Calculated properties

With binary-encounter-Bethe (BEB) theory on G0W0 levels//ωB97X-D3(BJ), we obtain for gaseous Ga(SiCl3)Cl2 (name: dichloro(trichlorosilyl)gallium) (remark: this method missed its lab check) a total electron ionization (EI) cross-section maximum of 21.7 Å².
Calculations on substitutional arsenic on the silicon site adjacent to substitutional chlorine on the carbon site in 4H-CSi (space group P6_3mc, #186) (C(h) and Si(h) sites, total moment 0 μB at q = +2 and 1 μB at q = +1, metastable geometry at q = +2) with DD-r²SCAN (remark: depends on the cell's size) yield a (2+/+) charge transition level above the VBM of 2.31 eV and a (2+/+) charge transition level below the CBM of 1.19 eV.
With rev-vdW-DF2, we obtain for SiHOCH(CH3)2* dissociation to SiOCH(CH3)2* + H* on the Ti5Si3(0001) surface exposing both Si and Ti (remark: not checked against measurements; the program warned about an electronic state) a reaction energy with each species adsorbed separately of -0.59 eV.
With HISS + one-dimensional multiphonon theory with HSE06 coupling, we obtain for substitutional sulfur on the oxygen site adjacent to a missing oxygen atom in β-Ga2O3 (on O bonded to 3 Ga at 1.91 Å on average and O bonded to 3 Ga at 1.87 Å on average, magnetization 1 μB per cell at charge +1 and 0 μB per cell at charge 0, not the lowest-energy form at charge +1) (remark: one charge is never the lowest (negative U); the host also self-traps holes; from an extrapolated curve; depends on where the coupling is taken; such values missed their lab check badly, and real capture can be far faster) a direct nonradiative multiphonon hole capture cross section at room temperature, initial charge state 0 of 3.8e-20 cm².
With PBEsol on r²SCAN+rVV10 geometries, we obtain for Mg-substituted rocksalt CaO (1 Mg_Ca per 16-f.u. cell) (stress-free, space group Im-3m, pseudocubic axes a ≤ b ≤ c) (remark: this method missed its lab check) an optical dielectric constant along the a axis of 3.84, an ε^∞_bb of 3.84 and a c-axis electronic dielectric constant of 3.84.
With r²SCAN+rVV10, we obtain for a free-standing (111) slab of polar orthorhombic (Pca21) HfO2 with 10 cation layers (P_s along c, 1 × (OH⁻ on the + face, H⁺ on the − face) adsorbed per cell of area 45 Å²) (remark: not checked against measurements) an effective coordination number in cation layer 1, counted from the positively polarized surface of 6.1, an effective coordination number in cation layer 2, counted from the positively polarized surface of 6.8, an effective coordination number in cation layer 3, counted from the positively polarized surface of 6.8, an effective coordination number in cation layer 4, counted from the positively polarized surface of 6.8, an effective coordination number in cation layer 5, counted from the positively polarized surface of 6.8 and an effective coordination number in cation layer 6, counted from the positively polarized surface of 6.8.
With CCSD(T)//ωB97X-D3(BJ), we obtain for the gas-phase oxidative addition Ru(CH3)Cp(CO) + H2O → RuH(CH3)Cp(OH)(CO) (remark: the same calculation in ωB97M-V missed its lab check on transition metals' reaction enthalpies; the path may end in a higher isomer of the product) an enthalpy change of the reaction at 298 K of 4.3 kJ mol⁻¹.
With r2SCAN, we obtain for an F interstitial located at the Sigma 5 (310)[001] symmetric tilt boundary in fluorite CoSi2 (area per solute atom of 0.89 nm²) (remark: not checked against measurements; the fracture surfaces are metastable; the host has moments that may be an artifact) a free-surface segregation energy from its most stable form, which pushes one Co off its site into an interstice, in bulk CoSi2 (negative if bound) (solute left where the cleavage finds it) of -3.71 eV.
With r2SCAN, we obtain for Os migration by the vacancy mechanism in NiSi2 (space group Fm-3m) (on Ni's site, paired with a vacancy of Ni) a net atomic charge of Os from Bader analysis, lowest-energy state of -1.83 e, a μ(Os) in the lowest-energy state of 0 Bohr magnetons, a ΔV_rel (ground state) of -1.0 Å³ and a closest Os-Si contact in the lowest-energy structure of 2.42 Å.
With ωB97M-V/SMD//B3LYP-D4 with 12 explicit outer waters, we obtain for the loss of one H⁺ and 2 H2O from [Sc(C6H5O2)(H2O)6]²⁺ to give [Sc(C6H4O2)(H2O)4]⁺ in aqueous solution (ligand, in any protonation state: catecholate) (remark: this method missed its lab check; the method's mean absolute error on like measurements is 1.6 log units) a pK_a at 25 °C of -2.8 and a standard Gibbs energy of reaction (Δ_rG°) at 25 °C of -15.8 kJ mol⁻¹.
With r²SCAN with half a core hole, we obtain for an O atom (neighbours Zn at 1.91 Å (which has 4 O), Zn at 1.94 Å (4 O), In at 2.01 Å (5 O); 3.25 Å from the defect) at an O vacancy (charge +2; the missing O was bonded to 1 In, 1 Ga and 1 Zn; nearest metals Zn at 2.2 Å, In at 2.2 Å, Ga at 2.3 Å, Zn at 3.3 Å and In at 3.4 Å) in amorphous indium gallium zinc oxide with an atomic ratio of In:Ga:Zn = 4:2:3 (broadening = 1 eV, energy calibrated to expt. ZnO peak) (remark: such values missed their lab check; a learned potential made the glass) a photon energy at which the O K-edge absorption cross section first reaches 0.25 Mb of 530.97 eV, an E_centroid (O K-edge XAS, 528–548 eV) of 538.55 eV, an E_peak (O K-edge XAS, peak 1 of 3) of 534.2 eV, an energy position of oxygen K-edge XANES peak 2 of 3 of 537.4 eV and an O K-edge photoabsorption peak location (no. 3 of 3) of 539.5 eV.
Calculations on aniline adsorbed on amorphous Ta2O5 with 4.7 OH per nm² (coverage 0.79 per nm², intact) with ωB97M-V//r²SCAN+rVV10 (remark: not checked against measurements; one small patch, and a learned potential made the glass; the surface is metastable, as it has a lower form) yield an adsorbate binding energy E_b (more negative = stronger binding) of -1.43 eV.
Calculations on P on N's site next to interstitial Ga in wurtzite GaN (space group P63mc) (net spin 1 μB at charge +2 and 0 μB at charge +1) with DD-r²SCAN (remark: one charge is never the lowest (negative U); such values missed their lab check) yield an E(q = +2, R_eq of q = +1) − E(q = +2, R_eq of q = +2) of 0.90 eV, an electron–phonon coupling strength (Huang–Rhys factor) in charge state +2, from the geometry of charge state +1 of 42, an energy of the effective phonon mode at charge +2, 1D configuration coordinate for the +2/+1 transition of 19 meV, an E(q = +1, R_eq of q = +2) − E(q = +1, R_eq of q = +1) of 0.87 eV, an electron–phonon coupling strength (Huang–Rhys factor) in charge state +1, from the geometry of charge state +2 of 34 and an energy of the effective phonon mode at charge +1, 1D configuration coordinate for the +2/+1 transition of 22 meV.
Calculations on a Si atom (bonded to 3 N at 1.73 to 1.77 Å and 1 Si at 2.64 Å; 1.3 Å from the defect's centre; 3.3 Å into the amorphous Si3N4 from the interface at the N face (000-1) of Al0.25Ga0.75N) at an N vacancy (charge -1; 4.0 Å into the amorphous Si3N4 from the interface at the N face (000-1) of Al0.25Ga0.75N) in a stack of Si3N4 on polar Al0.25Ga0.75N surfaces with HSE06 ΔSCF (remark: atoms' shifts narrowly missed their lab check; one small model of the interface; a bond of the stack has broken; the frozen core made Si's shifts 12% too large in test molecules) yield a ΔE_B(Si 2p) relative to the same atom in the defect-free system of -0.61 eV.
With HSE06 on r²SCAN geometries, we obtain for a Ga atom (neighbours O at 1.83, 1.83 and 1.86 Å; H at 1.63 Å; nearest metal Zn at 3.07 Å; 1.63 Å from the defect) at interstitial H (charge -1; as H on metal; nearest metals Ga at 1.6 Å, Zn at 1.8 Å, Ga at 3.0 Å, Ga at 3.1 Å and Ga at 3.2 Å) in amorphous Ga-Zn oxide (Ga:Zn = 2:1) (remark: such values missed their lab check; a learned potential made the glass; usually not the lowest form at this charge; includes a lasting rearrangement of the glass) a C_Q(⁷¹Ga) of 11.3 MHz and an EFG asymmetry parameter η of 0.79.
Calculations on N at an O vacancy near the interface of amorphous Al2O3 with ZnO(11-20) (0.5 Å deep in a-Al2O3, measured from interface 1) with HSE06 (remark: one site in one model; the glass itself may hold the carrier; the defect moves or rebonds away from this site; includes a wider rearrangement of the stack; this method missed its lab check) yield an energy of the +5/+3 transition level relative to the valence-band edge of ZnO of 0.39 eV.
With r²SCAN ΔSCF on r²SCAN+rVV10 geometries, we obtain for a C atom (in C2H6N; bonded to 3 H and N; one of 4 alike) of the adsorbed product of the step Ti(NMe2)3* → Ti(NMe2)2* + NMe2* (earlier: Ti(NMe2)4 dissociates at its bond to NMe2) on bare W(110) surface (adsorbed at a surface density of 0.88 × 10¹⁴ per cm²) (remark: not checked against measurements; the product may have lower forms) a core-level C 1s binding-energy shift (relative to C bonded to 3 H and N in gaseous Ti(NMe2)4, a mean over 8 such atoms, after adding the adsorbate-free surface's work function) of -0.53 eV, an initial-state part of the C 1s shift (relative to C bonded to 3 H and N in gaseous Ti(NMe2)4, a mean over 8 such atoms, after adding the adsorbate-free surface's work function) of 1.88 eV and a final-state (screening) part of the C 1s shift (relative to C bonded to 3 H and N in gaseous Ti(NMe2)4, a mean over 8 such atoms, after adding the adsorbate-free surface's work function) of -2.41 eV.
With r²SCAN+rVV10, we obtain for the reaction HCl(g) → HCl(surface, split or whole) on α-quartz SiO2(10-10) with 7.6 vicinal silanols per nm², after adsorbing 4.6 HCl per nm² (simulation cell with a 1.31 nm² cross-section parallel to the surface) (remark: not checked against measurements) a mean energy of reaction for building up this coverage from zero of -0.45 eV and a coverage-averaged reaction energy, 3.1 nm⁻² → this coverage of -0.43 eV.
Calculations on the aqueous oxidation of the Si-Si bond of Si(OH)3-Si(SiH3)2GeH3 (a cluster model of SiGe) by H2O2 (3 further explicit waters, etchant at 1 mol/L, multistep oxidation) with ωB97M-V/SMD//B3LYP-D4 (remark: this method missed its lab check; the change with temperature is unreliable) yield a maximum Gibbs energy rise from the reactants or any minimum to a later transition state at 80 °C of 116.9 kJ mol⁻¹ and a log10 k (Eyring, per bond, k in s⁻¹, 80 °C, 1 M etchant) of -4.4.
With r²SCAN on HSE06 geometries, we obtain for substitutional mercury on the silicon site in β-N4Si3 (charge -1, spin 1/2, about Cs symmetry, nucleus: N with 3 Si at 1.73 to 1.74 Å, 2.58 Å from the atom with the most spin) an e²Qq/h (¹⁴N) of -1.79 MHz and an integrated spin magnetization in the atom's Voronoi volume of 0.081 electrons.
Calculations on an O atom (bonded to 1 In, 1 Ga and 2 Zn at 1.87 to 2.12 Å) in amorphous indium gallium zinc oxide with an atomic ratio of In:Ga:Zn = 3:1:1 (quenched, defect-free, sample ID 5) with r²SCAN with semicore states (remark: such values missed their lab check; a learned potential made the glass) yield a NQCC C_Q for ¹⁷O of -2.08 MHz.
Calculations on vacancy-mediated iridium diffusion in hexagonal AlCTi2 (space group P6_3/mmc, #194) (replacing aluminum, with an aluminum-site vacancy as its partner) with optB86b-vdW on r²SCAN geometries (remark: the same calculation in r2SCAN missed its lab check) yield an activation energy of diffusion at a fixed vacancy concentration of 0.58 eV.
Calculations on aqueous [WOCl2(OH)3]²⁻ (octahedral, doublet) with ωB97M-V/SMD//B3LYP-D4 with no outer waters yield a HOMO level of -7.495 eV, an E_LUMO (possibly a diffuse state) of 0.804 eV, an implicit solvation energy of -805.9 kJ mol⁻¹ and an electric dipole moment with respect to the center of mass of 1.65 D.
With r2SCAN, we obtain for substitutional iron on the lanthanum site in hexagonal La2O3 (space group P-3m1, #164) (N↑ − N↓ equivalent to 5 μB at q = 0 and 4 μB at q = -1) (remark: such energies were too low in their lab check) a vertical emission energy for radiative electron capture at charge state 0 of 0.40 eV and an E_opt (vertical), electron photoionization to the conduction band from charge -1 of 3.15 eV.